Calculated properties

- hexagonal Tc₂RuC in P6̄m2, no. 187: r2SCAN meta-GGA V/N 11.9 Å³/atom
- Sr2ZrO4 in Pbca: r2SCAN meta-GGA electron effective mass m* 0.71 m_0